[r²SCAN] SnGe₂N₄ [P2₁/m], -1% biaxial strain parallel to (100): lattice constant a = 8.310 Å, lattice constant b = 3.159 Å, lattice constant c = 8.261 Å, density = 5.581 g/cm³, mean distance to the nearest neighbour = 1.859 Å, shortest distance from N to its first shell of neighbours = 1.828 Å
[GGA-PBEsol] BaSrTi₂O₆ (barium strontium titanium oxide) [P4/mmm]: lattice constant a = 3.941 Å, lattice constant c = 7.877 Å, density = 5.655 g/cm³, mean distance to the nearest neighbour = 2.121 Å, shortest distance from Ba to its first shell of neighbours = 2.787 Å, longest distance from Ba to its first shell of neighbours = 2.833 Å
[GGA-PBE] HfSn2Te3S2Se, sheet: lattice constant a = 3.813 Å, lattice constant b = 20.98 Å, mean distance to the nearest neighbour = 2.683 Å, height between the outermost atoms = 3.568 Å, shortest distance from Sn to its first shell of neighbours = 2.599 Å, longest distance from Sn to its first shell of neighbours = 3.087 Å
[GGA-PBE] Na₂Li₂TeSe₃ [P3m1], pressurized to 1.5 GPa: lattice constant a = 4.472 Å, lattice constant c = 10.69 Å, density = 3.806 g/cm³, mean distance to the nearest neighbour = 2.718 Å, shortest distance from Na to its first shell of neighbours = 2.849 Å, longest distance from Na to its first shell of neighbours = 2.988 Å